{"compound": "bare W(110) surface", "system": "MoOCl4 adsorbed on a full inhibitor layer of pyridine (bound by pyridine → C5H4N* + ½ H2; 4.7 per nm²), 1.48 nm² cell", "method": "transition-state theory on r2SCAN+rVV10", "remark": "not checked against measurements; each molecule is taken to wait as the bound ion; the adsorbed precursor is ionized, so this holds only at about one per cell; with estimated vibrations", "molecular desorption activation energy from the local Arrhenius slope at 400 °C [eV]": 2.43, "base-10 logarithm of the Arrhenius A factor for non-dissociative desorption in s⁻¹ at 400 °C": 16.6, "log10(k_des/s⁻¹) for molecular desorption at 250 °C": -6.8, "log10(k_des/s⁻¹) for molecular desorption at 400 °C": -1.6, "log10(k_des/s⁻¹) for molecular desorption at 550 °C": 1.7}
{"compound": "OH-terminated amorphous SiO2 (4.1 OH nm⁻²)", "system": "(cyclopentadienyl)tris(dimethylamido)hafnium adsorbed on a full inhibitor layer of butanoic acid (bound by nPrCOOH + OH* → C4H7O2* + H2O; 3.4 per nm²), 1.45 nm² cell", "method": "transition-state theory on rev-vdW-DF2//r2SCAN+rVV10", "remark": "not checked against measurements; one patch of a glass that a learned potential made; the slab has a lower form; with estimated vibrations", "molecular desorption activation energy from the local Arrhenius slope at 250 °C [eV]": 0.67, "log10(k_des/s⁻¹) for molecular desorption at 150 °C": 11.1, "log10(k_des/s⁻¹) for molecular desorption at 250 °C": 12.6}
{"compound": "NH2/NH-terminated amorphous Si3N4 (4.3 NH2/nm², 4.3 NH/nm²)", "system": "(1-ethyl-1,4-cyclohexadiene)(ethylbenzene)ruthenium adsorbed on a full inhibitor layer of acetic acid (bound by AcOH + NH2* → C2H3O2* + NH3; 4.3 per nm²), 1.16 nm² cell", "method": "transition-state theory on HSE06-D3(BJ)//r2SCAN+rVV10", "remark": "not checked against measurements; crowded by its periodic images; one patch of a glass that a learned potential made; the slab has a lower form; with estimated vibrations", "molecular desorption activation energy from the local Arrhenius slope at 250 °C [eV]": 0.85, "log10(k_des/s⁻¹) for molecular desorption at 150 °C": 8.9, "log10(k_des/s⁻¹) for molecular desorption at 250 °C": 10.9, "log10(k_des/s⁻¹) for molecular desorption at 350 °C": 12.2}
{"compound": "amorphous HfO2 with 6.7 OH per nm²", "system": "(cyclopentadienyl)tris(dimethylamido)hafnium adsorbed on a full inhibitor layer of 2,2,6,6-tetramethyl-3,5-heptanedione (enol) (bound by Hthd + OH* → C11H19O2* + H2O; 1.7 per nm²), 1.19 nm² cell", "method": "transition-state theory on r2SCAN+rVV10", "remark": "not checked against measurements; one patch of a glass that a learned potential made; with estimated vibrations", "molecular desorption activation energy from the local Arrhenius slope at 250 °C [eV]": 0.66, "base-10 logarithm of the Arrhenius A factor for non-dissociative desorption in s⁻¹ at 250 °C": 19.1, "log10(k_des/s⁻¹) for molecular desorption at 150 °C": 11.2, "log10(k_des/s⁻¹) for molecular desorption at 250 °C": 12.7}